Computed values

Crystal  Symmetry  Case  Method  Remark  Result
open-framework Si (Si24)  Cmcm  Re substituting for Si (site 2 of 3), 1 in 36  PBEsol  doubtful: the moment doesn't fit the electron count, so bands are partly filled on this k-mesh  total spin moment per cell 0.778 μB; maximum local spin moment 0.394 μB
In2S3  R-3c  Bi substituting for S, 1 in 18  SCAN+rVV10  doubtful: the moment doesn't fit the electron count, so bands are partly filled on this k-mesh  total spin moment per cell 0.609 μB; maximum local spin moment 0.115 μB
ordered In₀.₂Ga₀.₂Al₀.₆N  Cm, no. 8  substitutional C on the N site (next to 2 Al, 1 Ga and 1 In), 1 of 15 replaced  PBEsol  -  total spin moment per cell 1 μB; maximum local spin moment 0.301 μB
ordered In₀.₇₅Ga₀.₂₅Te₀.₁₂₅Se₀.₈₇₅  -  neutral antisite Ga on the Se sublattice (site 4 of 7) in a sheet, supercell of 32 atoms  HSE06  doubtful: the k-mesh, or the interpolation on it, may be too coarse  total spin moment per cell 0.000 μB; maximum local spin moment 0.000 μB
Cu₂ZnSnS₄  I4̄, no. 82  substitutional Ir on the Sn site, 1 of 4 replaced  r2SCAN+rVV10  doubtful  total spin moment per cell 1 μB; maximum local spin moment 0.480 μB
In₄Al₃As₆Sb  Cm, no. 8  neutral As vacancy (site 3 of 6), supercell of 42 atoms  HSE06  doubtful  total spin moment per cell 0.500 μB; maximum local spin moment 0.082 μB
ε-InSe  P6̄m2, no. 187  substitutional Re on the In site (site 2 of 2), 1 of 16 replaced  rVV10  doubtful: the moment doesn't fit the electron count, so bands are partly filled on this k-mesh  total spin moment per cell 1.556 μB; maximum local spin moment 0.804 μB
pyrochlore-type In₂Si₂O₇  -  substitutional Mo on the Si site, 1 of 8 replaced  SCAN+rVV10  -  total spin moment per cell 2 μB; maximum local spin moment 1.627 μB
Sb2Se2Te  R-3m  V substituting for Sb, 1 in 14  r2SCAN+rVV10  -  total spin moment per cell 2 μB; maximum local spin moment 2.265 μB
Nb₃Ni₅Sb₅  C2, no. 5  substitutional Mn on the Nb site (site 1 of 2), 1 of 6 replaced  LDA  doubtful: the moment doesn't fit the electron count, so bands are partly filled on this k-mesh  total spin moment per cell 2.11 μB; maximum local spin moment 3.028 μB
AlSeI  C2/m  As substituting for Se, 1 in 12  HSE06+D3(BJ)  doubtful  total spin moment per cell 0.000 μB; maximum local spin moment 0.100 μB
tetragonal perovskite KNbO₃  -  substitutional Eu on the K site, x_Eu = 25%  optPBE-vdW  doubtful  total spin moment per cell 6.542 μB; maximum local spin moment 6.491 μB
Sr₂ScO₃F  P4/nmm, no. 129  neutral Sr vacancy (22-fold site), supercell of 28 atoms  r2SCAN  -  total spin moment per cell 2 μB; maximum local spin moment 0.752 μB
Fr₃IrF₆  Fm3̄m, no. 225  neutral F vacancy, supercell of 30 atoms  r2SCAN+D3(BJ)  -  total spin moment per cell 1 μB
AgIn₂Te₃I  P1, no. 1  neutral antisite Te on the I sublattice, supercell of 28 atoms  BEEF-vdW  doubtful: the moment doesn't fit the electron count, so bands are partly filled on this k-mesh  total spin moment per cell 0.799 μB; maximum local spin moment 0.198 μB
CuAlSSe  Cc, no. 9  substitutional Sn on the Al site, 1 of 10 replaced  PBEsol  doubtful: the moment doesn't fit the electron count, so bands are partly filled on this k-mesh  total spin moment per cell 0.889 μB; maximum local spin moment 0.129 μB